First-principles data

| compound | symmetry | theory | lowest optical phonon frequency at Γ (imaginary shown as negative) [cm^-1] |
|---|---|---|---|
| Ni3AgSn2Bi | Cm | PBEsol | 66.64 |